Calculated properties

HSE gives interstitial Si near the interface of SiO2 on Si3N4 (2.4 Å into the amorphous Si3N4 from interface 1, bonded to 2 N + 1 O + 1 Si at charge +2, bonded to 2 N + 1 Si at charge -2) (remark: one site in one model; includes a wider rearrangement of the stack; the defect moves or rebonds away from this site; its depth differs with its charge; this method missed its lab check) a spacing of the (q/q−1) and (q+1/q) charge transition levels, U_eff = ε(q/q−1) − ε(q+1/q), at q = 0 of 1.80 eV and a spacing of the (q/q−1) and (q+1/q) charge transition levels, U_eff = ε(q/q−1) − ε(q+1/q), at q = -1 of -0.05 eV.
HISS gives an N dangling bond (backed by two Si and one Ga) near the interface of Si3N4 on the polar faces of Al0.25Ga0.75N (interface 1, a-Si3N4 on the metal face of Al0.25Ga0.75N(0001), 1.3 Å into the Si3N4) (remark: one site in one model; the carrier is trapped on other atoms nearby; involves a charge at which the stack's own anions bond to each other; the same calculation in HSE06 missed its lab check) a spacing of the (q/q−1) and (q+1/q) charge transition levels, U_eff = ε(q/q−1) − ε(q+1/q), at q = 0 of 0.30 eV.
HSE gives O_i near the a-Al2O3/a-InGaZn4O7 interface (site in a-Al2O3 at 0.1 Å from interface no. 1, bound to 2 O in the +2 state and to 2 Al plus 3 Zn in the -2 state) (remark: one site in one model; not converged with the cell's size; its depth differs with its charge; this method missed its lab check) a spacing of the (q/q−1) and (q+1/q) charge transition levels, U_eff = ε(q/q−1) − ε(q+1/q), at q = +1 of -0.09 eV.
r²SCAN predicts that H interstitial near the Si3N4–Si(111) interface (0.1 Å from interface 2 in a-Si3N4, bonded to 1 N for q = +1 and to 1 Si for q = -1) (remark: one site in one model; the same calculation in HSE06 missed its lab check) has a spacing of the (q/q−1) and (q+1/q) charge transition levels, U_eff = ε(q/q−1) − ε(q+1/q), at q = 0 of 0.07 eV.
r²SCAN predicts that As on Si's site near the interface of SiO2 on Si(001) (model 3) (d = 1.6 Å from interface 2 into a-SiO2, local coordination 4 × O) (remark: one site in one model; not converged with the cell's size; the same calculation in HSE06 missed its lab check) has a spacing of the (q/q−1) and (q+1/q) charge transition levels, U_eff = ε(q/q−1) − ε(q+1/q), at q = 0 of 0.46 eV.
HSE gives S on Si's site near the interface of pseudomorphic Si0.75Ge0.25 on Si(001) (depth 2.1 Å in Si (interface 1), site coordinated by 4 Si) (remark: one site in one model; this method missed its lab check) a spacing of the (q/q−1) and (q+1/q) charge transition levels, U_eff = ε(q/q−1) − ε(q+1/q), at q = +1 of 0.48 eV.
TASK gives a Si vacancy near the interface of HfO2/SiO2 on Si(001) (7.2 Å into the Si from interface 1, the upper (001) face of Si against SiO2, at a site bonded to 4 Si) (remark: one site in one model; a nearby site is lower; a lower state of another sort isn't counted; the same calculation in HSE06 missed its lab check) a spacing of the (q/q−1) and (q+1/q) charge transition levels, U_eff = ε(q/q−1) − ε(q+1/q), at q = +1 of 0.44 eV.
HSE predicts that interstitial O near the interface of amorphous Al2O3 on amorphous In3GaZn2O8 (2.7 Å into the amorphous In3GaZn2O8 from interface 1, bonded to 1 In + 1 O + 1 Zn at charge +1, bonded to 2 Ga + 1 In at charge -2) (remark: one site in one model; the defect moves or rebonds away from this site; not converged with the cell's size; its depth differs with its charge; this method missed its lab check) has a spacing of the (q/q−1) and (q+1/q) charge transition levels, U_eff = ε(q/q−1) − ε(q+1/q), at q = 0 of 0.94 eV.
TASK predicts that one C atom replacing Si in the vicinity of the Al2O3/4H-SiC(0001) interface (Al2O3 on Si-face 4H-SiC(0001), interface 1, 3.4 Å deep in the 4H-SiC, site with 4 C neighbours) (remark: one site in one model; the same calculation in HSE06 missed its lab check) has a spacing of the (q/q−1) and (q+1/q) charge transition levels, U_eff = ε(q/q−1) − ε(q+1/q), at q = 0 of 3.90 eV and a spacing of the (q/q−1) and (q+1/q) charge transition levels, U_eff = ε(q/q−1) − ε(q+1/q), at q = -1 of -0.49 eV.
TASK gives H_i near the a-La2O3/a-HfO2 interface (site in a-La2O3 at 0.7 Å from interface no. 1, bound to 1 O in the +1 state and to 1 Hf plus 2 La in the -1 state) (remark: one site in one model; not converged with the cell's size; its depth differs with its charge; the same calculation in HSE06 missed its lab check) a spacing of the (q/q−1) and (q+1/q) charge transition levels, U_eff = ε(q/q−1) − ε(q+1/q), at q = 0 of -3.63 eV.
r²SCAN gives an Al vacancy near the pseudomorphic Al0.5Ga0.5N/GaN(0001) interface (Ga-polar (0001) GaN/Al0.5Ga0.5N interface 1, 1.6 Å into the Al0.5Ga0.5N, site with 4 N bonds) (remark: one site in one model; the same calculation in HSE06 missed its lab check) a spacing of the (q/q−1) and (q+1/q) charge transition levels, U_eff = ε(q/q−1) − ε(q+1/q), at q = -1 of 0.41 eV and a spacing of the (q/q−1) and (q+1/q) charge transition levels, U_eff = ε(q/q−1) − ε(q+1/q), at q = -2 of 0.33 eV.
HISS gives a near-interface Si vacancy in SiO2/Si0.75Ge0.25(110) with the Si0.75Ge0.25 strained to match Si (in the Si0.75Ge0.25, 6.5 Å away from interface 2, site bonded to 2 germanium and 2 silicon atoms) (remark: one site in one model; a nearby site is lower; a lower state of another sort isn't counted; the defect moves or rebonds away from this site; the same calculation in HSE06 missed its lab check) a spacing of the (q/q−1) and (q+1/q) charge transition levels, U_eff = ε(q/q−1) − ε(q+1/q), at q = -2 of 0.16 eV.
HSE predicts that a-InGaZnO4 with interstitial O (at a site where it rests at charge 0 as a peroxide ion, with O bonded to Ga at 2.04 Å, Zn at 2.16 Å, In at 2.27 Å, and O bonded to Ga at 2.06 Å, Ga at 2.15 Å, In at 2.42 Å) (remark: a learned potential made the glass; not checked against measurements, and a related check on crystals missed; a single hole may be bound too weakly; one site in one model; includes a lasting rearrangement of the glass; a lower form of another sort isn't counted) has a defect correlation energy U_eff of -0.93 eV.
r²SCAN predicts that a near-interface O interstitial at Al2SiO5 on GaN(0001) (1.3 Å into the GaN from interface 2, the N face, (000-1), of GaN against Al2SiO5, bonded to 4 Ga at charge +2, bonded to 3 Ga at charge -2) (remark: one site in one model; includes a wider rearrangement of the stack; the defect moves or rebonds away from this site; its depth differs with its charge; the same calculation in HSE06 missed its lab check) has a spacing of the (q/q−1) and (q+1/q) charge transition levels, U_eff = ε(q/q−1) − ε(q+1/q), at q = +1 of -0.48 eV.
HISS gives interstitial H near the interface of SiO2 on the polar faces of 4H-SiC (model 3) (2.3 Å into the 4H-SiC from interface 2, the C face, (000-1), of 4H-SiC against SiO2, bonded to 1 C at charge +1, bonded to 3 Si at charge -1) (remark: one site in one model; its depth differs with its charge; the same calculation in HSE06 missed its lab check) a spacing of the (q/q−1) and (q+1/q) charge transition levels, U_eff = ε(q/q−1) − ε(q+1/q), at q = 0 of -1.13 eV.
HSE predicts that substitutional Hf on the Si site near the Si(001) surface covered with HfO2 (interface 2 (lower Si (001) face vs. HfO2), 0.4 Å into a-HfO2, site with bonds to 2 O and 2 Si) (remark: one site in one model; includes a wider rearrangement of the stack; this method missed its lab check) has a spacing of the (q/q−1) and (q+1/q) charge transition levels, U_eff = ε(q/q−1) − ε(q+1/q), at q = 0 of 1.30 eV.
HSE predicts that Al-on-Hf substitutional defect near the amorphous HfO2/amorphous Al2O3 heterointerface (d = 2.2 Å from interface 2 into a-HfO2, local coordination 6 × O) (remark: one site in one model; involves a charge at which the stack's own anions bond to each other; not converged with the cell's size; this method missed its lab check) has a spacing of the (q/q−1) and (q+1/q) charge transition levels, U_eff = ε(q/q−1) − ε(q+1/q), at q = 0 of -0.40 eV.
r²SCAN gives an O vacancy near the interface of Hf0.5Zr0.5O2 on SiO2 on Si(001) (at 0.9 Å from interface 2 into a-SiO2 (first a-SiO2/Hf0.5Zr0.5O2 interface), site bonded to 1 Si plus 1 Zr) (remark: one site in one model; includes a wider rearrangement of the stack; the same calculation in HSE06 missed its lab check) a spacing of the (q/q−1) and (q+1/q) charge transition levels, U_eff = ε(q/q−1) − ε(q+1/q), at q = +1 of -3.10 eV.
HSE predicts that O_i near the a-ZrO2/a-Al2O3 interface (5.3 Å past interface 1 into the amorphous ZrO2, for q = +2 bound to 1 O + 2 Zr, for q = -2 bound to 3 Zr) (remark: one site in one model; not converged with the cell's size; its depth differs with its charge; this method missed its lab check) has a spacing of the (q/q−1) and (q+1/q) charge transition levels, U_eff = ε(q/q−1) − ε(q+1/q), at q = 0 of 0.95 eV and a spacing of the (q/q−1) and (q+1/q) charge transition levels, U_eff = ε(q/q−1) − ε(q+1/q), at q = -1 of -1.60 eV.
HSE gives V_Ga near the interface of Al2O3 with the As-terminated (001) face of In0.5Ga0.5As (d = 2.4 Å from interface 2 into In0.5Ga0.5As, bottom As-terminated (001) face of In0.5Ga0.5As facing Al2O3, 4-fold As coordination) (remark: one site in one model; the defect moves or rebonds away from this site; not converged with the cell's size; this method missed its lab check) a spacing of the (q/q−1) and (q+1/q) charge transition levels, U_eff = ε(q/q−1) − ε(q+1/q), at q = +2 of -1.34 eV, a spacing of the (q/q−1) and (q+1/q) charge transition levels, U_eff = ε(q/q−1) − ε(q+1/q), at q = +1 of 1.85 eV, a spacing of the (q/q−1) and (q+1/q) charge transition levels, U_eff = ε(q/q−1) − ε(q+1/q), at q = 0 of -0.59 eV, a spacing of the (q/q−1) and (q+1/q) charge transition levels, U_eff = ε(q/q−1) − ε(q+1/q), at q = -1 of 0.96 eV and a spacing of the (q/q−1) and (q+1/q) charge transition levels, U_eff = ε(q/q−1) − ε(q+1/q), at q = -2 of -0.74 eV.
TASK predicts that a near-interface O interstitial at Al2O3 on GaN(0001) (3.2 Å into the GaN from interface 1, the Ga face, (0001), of GaN against Al2O3, bonded to 4 Ga at charge +2, bonded to 2 Ga + 1 N at charge 0) (remark: one site in one model; includes a wider rearrangement of the stack; the defect moves or rebonds away from this site; the same calculation in HSE06 missed its lab check) has a spacing of the (q/q−1) and (q+1/q) charge transition levels, U_eff = ε(q/q−1) − ε(q+1/q), at q = +1 of -0.32 eV.
r²SCAN predicts that Ga-on-Hf substitutional defect near the amorphous HfO2/amorphous InGaZn4O7 heterointerface (d = 0.4 Å from interface 2 into a-HfO2, local coordination 7 × O) (remark: one site in one model; involves a charge at which the stack's own anions bond to each other; the same calculation in HSE06 missed its lab check) has a spacing of the (q/q−1) and (q+1/q) charge transition levels, U_eff = ε(q/q−1) − ε(q+1/q), at q = 0 of -0.47 eV.
HSE gives Ga-on-Si substitutional defect near the amorphous SiO2/amorphous InGaZnO4 heterointerface (d = 0.1 Å from interface 1 into a-SiO2, local coordination 4 × O) (remark: one site in one model; involves a charge at which the stack's own anions bond to each other; not converged with the cell's size; this method missed its lab check) a spacing of the (q/q−1) and (q+1/q) charge transition levels, U_eff = ε(q/q−1) − ε(q+1/q), at q = 0 of 0.91 eV.
r²SCAN gives H_i near the a-La2O3/a-SiO2 interface (in amorphous La2O3, 5.5 Å away from interface 1, relaxed coordination 1 × La + 1 × O in charge state +2 and 4 × La in charge state -1) (remark: one site in one model; includes a wider rearrangement of the stack; the H stays a proton, with its electrons on the stack's own atoms; not converged with the cell's size; its depth differs with its charge; the same calculation in HSE06 missed its lab check) a spacing of the (q/q−1) and (q+1/q) charge transition levels, U_eff = ε(q/q−1) − ε(q+1/q), at q = +1 of 4.01 eV and a spacing of the (q/q−1) and (q+1/q) charge transition levels, U_eff = ε(q/q−1) − ε(q+1/q), at q = 0 of -2.31 eV.